First-principles data

Formula; Case; Functional; Remark; Result
low-density non-crystalline InGaZnO4 (mass density 5.53 g/cm³); "O atom (bonded to 3 In and 1 Zn; 3.32 Å from the defect) at interstitial H (charge -1; as H on metal; nearest metals In at 1.7 Å, Zn at 2.7 Å, In at 2.7 Å, Zn at 3.9 Å and Ga at 3.9 Å)"; r2SCAN; "such values missed their lab check; a learned potential made the glass; usually not the lowest form at this charge; includes a lasting rearrangement of the glass"; "C_Q (e²qQ/h) of ¹⁷O 1.65 MHz; quadrupolar asymmetry 0.28"
the gas-phase protolysis TiI4 + N2H4 → Ti(NH2NH)I3 + HI; -; transition-state theory with Eckart tunneling on PBE0-D3(BJ)//ωB97X-D3(BJ); "the same calculation in ωB97M-V missed its lab check on rates; overstated, as the saddle lies below the reactants"; "log10 k at 100 °C (high-pressure limit, k in cm³ molecule⁻¹ s⁻¹) -10.7; log10 k at 200 °C (high-pressure limit, k in cm³ molecule⁻¹ s⁻¹) -11.4; log10 k at 300 °C (high-pressure limit, k in cm³ molecule⁻¹ s⁻¹) -11.9; log10 k at 400 °C (high-pressure limit, k in cm³ molecule⁻¹ s⁻¹) -12.2"
amorphous Si3N4 with 4.3 F and 4.3 NH per nm²; "etch step (*N)SiF3 + COF2(g) → *N(COF) + SiF4(g) (COF2 breaking the last Si-N back bond; once the site has reacted with 2 HF), at the Si that starts bonded to F at 1.57, F at 1.58, F at 1.58 and N at 1.67 Å, whose 1.67 Å bond breaks, 1.16 nm² cell"; r2SCAN+rVV10; "one patch of a glass that a learned potential made; one site of one small amorphous model; the surface is metastable, as it has a lower form"; "theoretical E_g of the thin slab before reaction, surface states included 4.21 eV; theoretical thin-slab band gap including surface states at the transition state 4.12 eV"
gas-phase dissociative ionization e⁻ + InMe(NCO) → InMe⁺ + NCO + 2 e⁻; -; ωB97M-V//ωB97X-D3(BJ); not checked against measurements; minimum energy thermochemically required for the reaction at 0 K 9.98 eV
Chevrel-phase Mo3S4; r2SCAN structure; r2SCAN + Boltzmann transport with a constant relaxation time; "this method missed its lab check on Hall coefficients for a constant mean free path; the mean Hall coefficient's sign depends on the scattering that is assumed"; "ordinary R_H (B ∥ a, B → 0, 295 K) -2.89 ×10⁻¹⁰ m³/C; ordinary Hall coefficient R_0 in the low-field limit (T = 295 K, H ∥ c, negative for electrons) 12.2 ×10⁻¹⁰ m³/C; direction-averaged ordinary low-field Hall coefficient R_H at 295 K (negative for electrons) 2.13 ×10⁻¹⁰ m³/C"
the gas-phase abstraction IrCl3 + H → IrCl2 + HCl; -; PW6B95-D3(BJ)//ωB97X-D3(BJ); "the same calculation in ωB97M-V missed its lab check on transition metals' reaction enthalpies; strong spin-orbit coupling is left out"; enthalpy change from reactants to products at 298 K -184.7 kJ/mol
a free-standing (111) film of 5 cation layers cut from monoclinic (P21/c) Hf0.5Zr0.5O2; Hf and Zr in alternate planes, with 4 × (O replaced by NH) on each face per 49 Å² cell; r2SCAN+rVV10; "not checked against measurements; sensitive to the arrangement of H; the k-mesh can miss a band edge"; "electron affinity (EA) from the bulk conduction band minimum, higher-vacuum-level face 1.39 eV; depth of the bulk conduction band minimum below vacuum on the lower-vacuum-level side 1.36 eV"
the aqueous conversion of [Hf(SO4)(OH)2(H2O)3] (distorted octahedral, singlet, ligand bound by 1 sulfuryl O) to [Hf(SO4)(OH)2(H2O)4] (dodecahedral, singlet, ligand bound by 2 sulfuryl O); "balanced by liquid water; ligand, in any protonation state: sulfate"; LC-ωPBE-D3(BJ)/SMD//B3LYP-D4 with no outer waters; not checked against measurements; standard Gibbs energy change (ΔG°, 25 °C) 22.8 kJ/mol